Simulation summary

- water-solvated [Mn(SO4)(H2O)5] complex, octahedral, sextet, ligand bound by 1 sulfuryl O; ligand, in any protonation state: sulfate: B3LYP-D4/C-PCM with 12 explicit outer waters mean bond length from Mn to the ligand's sulfuryl O 2.159 Å, mean bond length from Mn to water 2.232 Å, number of hydrogen bonds donated to the outer waters 8, number of hydrogen bonds accepted from the outer waters 6